Calculated properties

adsorbate-free W(110), C atom (bonded to 3 H and Si; one of 3 alike) of intact adsorbed SiMe3(NMe2), θ = 0.88 nm⁻² | r2SCAN ΔSCF on r2SCAN+rVV10 geometries (remark: its lab check passed, but had no case like this; the hole is probably overscreened in this small cell; a charge-transfer final state, so the main line may lie higher) | carbon 1s electron binding energy below the Fermi level after calibration against a single experimental peak 285.20 eV
gaseous Ga(thf)Cl3, from the crystal with space group P21/m, 2 formula units per primitive cell | rev-vdW-DF2 | dipole moment magnitude 6.92 D | lowest harmonic frequency 33 cm^-1 | average length of the Ga–Cl bonds 2.156 angstrom | average length of the Ga–O bonds 2.027 angstrom
β-Si3N4(0001) with 6.0 NH2 and 6.0 NH per nm², surface N atom (bonded to 2 H and Si, and to Si of the adsorbate; donating an H bond to N; level with the adsorbate-free surface's top heavy atom) beside intact adsorbed SiF2, coverage 0.67 per nm² | r2SCAN ΔSCF on r2SCAN+rVV10 geometries (remark: its lab check passed, but had no case like this; at best metastable, as a reacted form is lower) | N 1s BE (vs. E_vac of the adsorbate-free surface, one-point calibration to experiment) 403.01 eV | N 1s BE shift from the substrate signal 2.59 eV | N 1s CLS in the initial-state approximation, relative to the substrate peak 1.90 eV | N 1s core-level shift from the substrate line (final-state part only) 0.69 eV
bare TiN(100) surface, reaction [CH3S]* + MoCl5 → Cl* + [CH3S]MoCl4* at a full inhibitor layer of methanethiol (bound by MeSH → CH3S* + ½ H2; 6.2 per nm²), less one molecule per cell,, 1.78 nm² supercell | r2SCAN+rVV10 (remark: not checked against measurements) | energy of the separated products relative to the separated reactants -0.55 eV